First-principles data

DFT-r2SCAN run on InZn3Ag3 (P6_3/m) finished: distance between nearest zinc atoms = 2.70 Å, d_NN(Ag–Zn) = 2.71 Å, d_NN(Ag–In) = 2.89 Å
r²SCAN+rVV10 run on PaY2Rb2S6 (C2/m) finished: d_NN(Pa–S) = 2.74 Å, d_NN(Y–S) = 2.75 Å, d_NN(Rb–S) = 3.33 Å